Simulation summary

Compound; Case; Method; Remark; Initial-state chemical shift of the O 1s binding energy from its mean in the defect-free film [eV]; Initial-state O 1s core-level shift (CLS) from the same atom's binding energy in the pristine structure [eV]
amorphous In-Zn oxide (In:Zn = 5:1); "O atom (bonded to 3 In; 3.72 Å from the defect) at an O vacancy (charge 0; the missing O was bonded to 3 In; nearest metals In at 1.8 Å, In at 1.9 Å, In at 2.4 Å, Zn at 3.0 Å and In at 3.8 Å)"; r²SCAN; "not checked against measurements; a learned potential made the glass; with the core hole its sign may differ"; -0.03; -0.21